DFT results

Within r2SCAN, Hf4Os3Au in Im-3m is found to have a formation energy of -0.6 eV/atom.
Within r²SCAN+rVV10, trigonal Ni₃Nb₂P₄ in P3̄m1 is found to have a net magnetic moment of 0.0 μB/atom.